Simulation summary

Calculations on Mn on Hf's site in monoclinic HfO2 in P21/c (charge -2, spin 5/2, about C1 symmetry, nucleus: Hf with 7 O at 1.96 to 2.28 Å, 3.83 Å from the atom with the most spin) with HSE06 hybrid DFT (remark: hardly checked against measurements for such a metal; the isotropic part lacks core polarization) yield a principal component of A(¹⁷⁷Hf) with the smallest absolute value of 2.04 MHz, an intermediate-magnitude principal value of the ¹⁷⁷Hf hyperfine tensor of 2.07 MHz and a principal component of A(¹⁷⁷Hf) with the largest absolute value of 2.38 MHz. With B2GP-PLYP-D3(BJ)//ωB97X-D3(BJ), we obtain for the gas-phase dissociative electron attachment e⁻ + YCl2(OEt) → YCl(OEt)⁻ + Cl (remark: not checked against measurements) a minimum energy thermochemically required for the reaction at 0 K of 4.17 eV. Calculations on the formation of [YF3(H2O)4] from [YF2(H2O)6]⁺ and F⁻ in aqueous solution with release of 2 H2O with r2SCAN-D4/SMD//B3LYP-D4 with 12 explicit outer waters (remark: the same calculation in ωB97M-V/SMD missed its lab check; the method's mean absolute error on like measurements is 1.9 log units) yield a lg K for complex formation at 25 °C of 2.1. Calculations on an F atom (in C2F3O2; bonded to C; one of 3 alike) of reacted CF3COOH (split into C2F3O2 (on Al) and H (on O)) on amorphous Al2O3 with 7.2 OH per nm² (coverage 0.90 per nm²) with r2SCAN on r2SCAN+rVV10 geometries (remark: one small patch, and a learned potential made the glass; the surface is metastable, as it has a lower form; other products may be lower) yield a ground-state QTAIM charge of F of -0.66 e, a Bader charge of F with the core hole (hole charge included) of 0.08 e and an adsorbate Bader electron gain in the core-hole state (overstates charge transfer) of 0.06.